DFT results

compound & case & functional & remark & metal-site polar displacement along the M–O chains [Å] \\
\hline
1L-NbOI$_2$ (NbOI$_2$-type) & biaxially strained by +4%, initialized in a polar state and then relaxed & r²SCAN & the same calculation in r2SCAN+rVV10 missed its lab check & 0.261 \\
an NbOI2-type monolayer of NbOClI (Cl above, I below) & relaxed from a polar start & LDA & the same calculation in r2SCAN+rVV10 missed its lab check; it has no polar well & 0.000 \\
single TiOBr$_2$ sheet adopting the NbOI$_2$ crystal structure & geometry optimization started from a polar phase & GGA-PBEsol & the same calculation in r2SCAN+rVV10 missed its lab check & 0.173 \\